When K3Ce2PaSe6 (No. 12) is calculated with r2SCAN+rVV10, the number of 3p electrons per potassium atom in filled states is 6.0, the DOS-weighted average of E − EF over occupied K 3p states is -15.40 eV, the number of 5d electrons per cerium atom in filled states is 1.7, the number of 4f electrons per cerium atom in filled states is 1.3, the DOS-weighted average of E − EF over occupied Ce 4f states is -0.90 eV and the number of 6d electrons per protactinium atom in filled states is 2.3.

We ran r²SCAN on Ba2Cu3GaSn4 (No. 115) and found that its ε2 at 3 eV excluding the intraband (Drude) term is 14 and its ε2 at 5 eV excluding the intraband (Drude) term is 6.7.

We ran r²SCAN on V4WMn5 (P4/mmm) and found that its ε2 at 3 eV excluding the intraband (Drude) term is 23 and its ε2 at 5 eV excluding the intraband (Drude) term is 11.

When Y4Rh2Pt (R-3m) is calculated with r²SCAN, the Rh-site Vzz is -2.23 ×10²¹ V/m² and the EFG asymmetry (Rh) is 0.00.

When Cs3Tm(PO4)2 (P-3m1) is calculated with r2SCAN shifted to the HSE06 gap (remark: 4f levels left out), the E_onset (direct absorption, α = 1/μm) is 7.26 eV, the computed offset of the absorption onset above the band gap is 0.57 eV, the E_onset (direct absorption, α = 10/μm) is 7.60 eV, the direct-transition absorption coefficient α(589 nm) is 0.00 per μm and the ideal solar cell efficiency η (thickness L = 0.5 μm, direct absorption) is 0.0 %.

When KCuGaF6 (No. 14) is calculated with r²SCAN, the CBM effective mass is 18.00 m_0.

When Zr6CO (No. 163) is calculated with r²SCAN, the ε2 at 0.5 eV excluding the intraband (Drude) term is 68, the ε2 at 0.75 eV excluding the intraband (Drude) term is 40, the ε2 at 1 eV excluding the intraband (Drude) term is 32, the ε2 at 1.25 eV excluding the intraband (Drude) term is 26, the ε2 at 1.5 eV excluding the intraband (Drude) term is 22 and the ε2 at 2 eV excluding the intraband (Drude) term is 23.

We ran r²SCAN on LaGdS2 (No. 166) and found that its Gd quadrupolar coupling constant CQ (absolute value) is 37.2 MHz, its highest zero-field quadrupole resonance frequency of the Gd nuclei is 18.8 MHz, its S-site Vzz is -0.09 ×10²¹ V/m², its EFG asymmetry (S) is 0.26, its S quadrupolar coupling constant CQ (absolute value) is 0.154 MHz and its highest zero-field quadrupole resonance frequency of the S nuclei is 0.078 MHz.

We ran r²SCAN on Sr2Ca3Sn4 (No. 14) and found that its mean Sr Bader volume is 22.7 Å3, its mean Ca Bader volume is 16.1 Å3 and its mean Sn Bader volume is 50.3 Å3.

When HfTaN (No. 12) is calculated with r²SCAN, the volume per atom is 14.3 Å³ per atom.

We ran r²SCAN on Y2HfSi2 (No. 127) and found that its partial DOS of Y 4d states at EF per eV and Y atom is 0.75, its partial DOS of Hf 5d states at EF per eV and Hf atom is 1.55 and its partial DOS of Si 3p states at EF per eV and Si atom is 0.22.

We ran r2SCAN shifted to the HSE06 gap on YVN2 (No. 194) and found that its computed offset of the absorption onset above the band gap is 0.00 eV, its E_onset (direct absorption, α = 10/μm) is 1.01 eV, its direct-transition absorption coefficient α(589 nm) is 47 per μm and its ideal solar cell efficiency η (thickness L = 0.5 μm, direct absorption) is 28.1 %.